First-principles data

At the PET-OMat-S (machine-learned potential) level, the (010) face of orthorhombic Al2 Pt3 Zn1 Zr3 (space group Amm2) (6.1 Å film) shows a surface energy of 1.86 J/m².
At the PBEsol+DMFT level, orthorhombic Ag1 Al5 Ti1 W2 (space group Fmm2) shows a largest lasting moment of a d shell in the paramagnet of 0.234 μB, a largest instantaneous moment of a d shell of 1.646 μB and a mass enhancement of the quasiparticles of 1.063.
At the DFT-PBEsol level, a neutral Pd-site vacancy in cubic Mo1 Pd1 Ti2 (space group Fm-3m) (32-atom cell) shows a density of states within about 0.4 eV of the Fermi level of 0.633 states/eV per atom.
At the DFT-PBEsol level, a (100) film of InGaN2 (about 8 Å thick ({11-20} on the underlying hexagonal axes), with Al for the outermost In) shows an electron affinity of 4.56 eV.
At the DFT-r2SCAN level, triclinic Ag3 Al8 Au4 Pt1 (space group P1) shows a volume of 16.9 Å³ per atom.
According to DFT-r2SCAN, cubic F6 Mg1 Mn1 Rb2 (space group Fm-3m) has a lattice constant a of 8.283 Å.
According to rVV10, monoclinic Hf1 Sb1 Se4 (space group C2/m) has a volume of 26.8 Å³ per atom.
At the r2SCAN+SOC level, tetragonal Cu3 Ga4 Pd1 Y2 (space group P-4m2) shows a density of states within about 0.4 eV of the Fermi level of 0.458 states/eV per atom.
According to DFT-r2SCAN, rhombohedral Ag2 Al1 Y4 Zn1 (space group R-3m) has a formation energy of -0.38 eV per atom.
At the MS1 level, a neutral native Si interstitial in monoclinic Ba3 Cu2 Si4 (space group C2/m) (27-atom cell, from the pure elements) (remark: doubtful: it includes the strain energy of another functional's geometry) shows a formation energy of 1.03 eV.
According to DFT-r2SCAN, the (110) face of tetragonal Ga1 Ge1 Mn2 (space group I4mm) (3.8 Å film) has a theoretical band gap of 0.00 eV.
At the revTPSS level, the (100) surface of BaI4 (space group P-1) (11.5 Å film) shows an ionization energy of 6.09 eV.
At the DFT-r2SCAN level, orthorhombic Ag1 Cd2 Ga1 O4 (space group Aem2) shows a volume of 15.0 Å³ per atom.
At the r2SCAN+D3(BJ) level, trigonal N6 Nb1 Ti4 Zr1 (space group P3m1) shows a density of states within about 0.4 eV of the Fermi level of 0.397 states/eV per atom.
At the r2SCAN+rVV10 level, a Cd-on-Bi substitution in hexagonal Bi2 Ge3 O9 (space group P63/m) (1 in 4) shows a net spin moment of the cell of 1 μB and a largest spin moment on one atom of 0.163 μB.
According to DFT-HSE06, the (010) surface of Ag3Zn3Ga2 (space group C2/m) (5.1 Å film) has a theoretical band gap of 0.00 eV.
At the DFT-HSE06 level, a Sb-on-Te substitution (site 1 of 3) in monoclinic ordered Cd0.2Zn0.8Se0.4Te0.6 (space group Cm) (5.56% Sb) shows a theoretical widest gap near the Fermi level of 1.422 eV and a theoretical gap between filled and empty levels of 0.000 eV.
According to BEEF-vdW, the (110) face of cubic In1 Ni1 Ru1 Zr1 (space group F-43m) (6.7 Å film) has a density of states within about 0.2 eV of the Fermi level of 0.788 states/eV per atom.
According to PET-OMat-S (machine-learned potential), the (10-10) surface of Mg2Er (space group P63/mmc) (5.3 Å film) has a surface energy of 0.82 J/m².
At the r2SCAN+D3(BJ) level, a 2D form of rhombohedral Hf1 Pt1 Se6 Sn1 (space group R3) (3 layers) shows a cleavage energy of 0.34 J/m².
At the DFT-PBEsol level, a neutral Se-site vacancy in a sheet of ordered GeS0.5Se0.5 (32-atom cell) shows an ionization energy of 4.49 eV.
According to DFT-r2SCAN, the (110) face of tetragonal Co1 Ni4 Sc5 (space group P4/mmm) (8.8 Å film) (remark: doubtful) has a work function of 3.60 eV.
According to DFT (LDA), trigonal Cd1 Na2 S1 Te1 (space group P3m1) has a theoretical smallest direct gap of 1.154 eV.
At the DFT (LDA) level, the (001) face of cubic ordered Si0.5Sn0.5 (space group I213) (3.6 Å film, hydrogen-capped) shows an ionization energy of 4.79 eV.
According to v2-sregTM, the (100) face of tetragonal Cu2 Ni5 Ti1 (space group I4/mmm) (3.6 Å film) has a theoretical band gap of 0.00 eV.
At the DFT-HSE06 level, a (110) slab of ordered PdIn0.5Al0.5 (about 9 Å thick, with Zn for the outermost Al) (remark: doubtful) shows a density of states within about 0.2 eV of the Fermi level of 0.322 states/eV per atom.
At the DFT-r2SCAN level, orthorhombic Au4 In7 Mg1 (space group Immm) (close pair) shows a density of states within about 0.4 eV of the Fermi level of 0.312 states/eV per atom and an interaction energy of the pair (negative for attraction) of 0.084 eV.
At the LAK level, Ba3BiAsS8 (space group P3m1) shows a volume of 29.6 Å³ per atom.
According to HSEsol, the (001) face of orthorhombic Cd2 Mg1 S1 Se2 (space group Immm) (11.7 Å film) has a theoretical smallest direct gap of 0.969 eV.
According to rMS-RPBEl, the (11-20) face of rhombohedral ordered Sn0.4Ge0.6Se0.4Te0.6 (space group R3m) (8.3 Å film) has an electron affinity of 3.91 eV.
At the DFT-r2SCAN level, the (10-10) face of hexagonal Ca2 Pd3 Sb1 (space group P63/mmc) (4.8 Å film) shows a theoretical band gap of 0.00 eV.
At the B3PW91 level, monoclinic ordered ZnS0.75Te0.25 (space group Cm) shows a theoretical widest gap near the Fermi level of 2.178 eV and a theoretical gap between filled and empty levels of 2.178 eV.